Q: What does DFT (LDA) give for ZrO2 (polar orthorhombic, No. 29) doped with Al on 6.25% of cation sites and Cl on 3.12% of anion sites (cell relaxed to zero stress, single Zr30Al2O62Cl2 SQS, all units switched together through Pbcm, oxygen penetrating the cation planes) (remark: the same calculation in r2SCAN+rVV10 missed its lab check; real films switch at far lower fields)?
A: The intrinsic coercive field from the path's steepest slope (forward) is 15.5 MV/cm and the intrinsic coercive field from the path's steepest slope (backward) is 15.6 MV/cm.

Task: estimate the DD-RSH-CAM result for interstitial Mo in orthorhombic Sb2Se3 (Pnma) (remark: a lower state may be missing; less sure for a partly filled d or f shell; a charge may not be stable; an unsure finite-size correction; this method missed its lab check).
Answer: transition level above valence band (+5/+3) 0.09 eV and transition level below conduction band (+5/+3) 1.29 eV